Computed values

| crystal | case | functional | remark | site-projected s spin magnetisation (PAW sphere) [electrons] | p component of the local spin magnetization in the PAW sphere [electrons] | d-orbital spin population in the atom's PAW sphere [electrons] |
|---|---|---|---|---|---|---|
| amorphous InGaZnO4 | In atom (neighbours O at 2.12, 2.13, 2.18 and 2.24 Å; nearest metal Ga at 2.79 Å; 1.79 Å from the defect) with the most spin in its sphere at an O vacancy holding one H (charge 0; as H on metal; the missing O was bonded to 1 In, 1 Ga and 1 Zn; nearest metals Ga at 1.6 Å, In at 1.8 Å, Ga at 2.6 Å, Ga at 3.5 Å and Ga at 3.6 Å) | LAK on r²SCAN geometries | a learned potential made the glass; the structure isn't a minimum in HSE06; this form is never the stable one in HSE06 | 0.075 | 0.085 | 0.009 |